With DFT-PBEsol, we obtain for In2GeSiO7 (Cm) (-2% biaxial strain in the (010) plane) a cell volume per atom of 12 Å³ per atom.

With DFT-PBE, we obtain for Co2PtAl (Pmmm) a net spin moment of 0.6 μB/atom.

Calculations on Li4In2GaBi (R-3m) with MACE-MPA-0 (machine-learned potential) yield a B0 of 28 GPa.

Calculations on PtCu2Al3 (P4/mmm) (+2.25% shear strain between [001] and [100]) with EAM (force field) yield a strain energy of 1.003 meV/atom and a tangential stress of 0.965 GPa.